First-principles data

Task: estimate the r²SCAN+rVV10 result for the reaction GeH4(g) → GeH3* + H* (dissociative adsorption; GeH3 goes to the In atom and H to the P atom) at two bonded surface atoms (bare In and bare P) on clean InP(110) (1.47 nm² cell).
Answer: Bader charge of the reacting P atom at the transition state -0.77 e, Bader charge of the reacting In atom at the transition state 0.88 e, Bader charge of the reacting Ge atom at the transition state 0.87 e and Bader charge of the reacting H atom at the transition state -0.12 e

Task: estimate the r²SCAN+rVV10 result for the reaction CH3* + H* → CH4(g) (recombinative desorption) at two bonded surface atoms (Ga-CH3 and P-H) on GaAs (110) surface, otherwise clean (1.35 nm² cell).
Answer: Bader charge of the reacting P atom at the transition state -0.74 e, Bader charge of the reacting Ga atom at the transition state 0.89 e, Bader charge of the reacting H atom at the transition state 0.05 e and Bader charge of the reacting C atom at the transition state -0.40 e